Simulation summary

At the r2SCAN+rVV10 level, RbYPuBr6 (P-31c) shows a μ_0M_s of 0.20 T.

At the r2SCAN level, YMg14Mn (P-6m2) shows a μ_0M_s of 0.15 T and a spin polarization at the Fermi level of -4 %.

At the r2SCAN+U+rVV10 level, HgVSbI6 (P312) shows a μ_0M_s of 0.089 T and a spin polarization at the Fermi level of -19 %.

At the r2SCAN level, Ba20Ru11IrO48 (Pm) shows a μ_0M_s of 0.009 T.